Computed values

According to r²SCAN, KNaLi6Pb2O8 (P1) (remark: doubtful: the cell and its end members may not have kept one structure) has an energy relative to the composition-weighted average of KLi3PbO4 and NaLi3PbO4 in their P-1 forms of 9.394 meV atom⁻¹.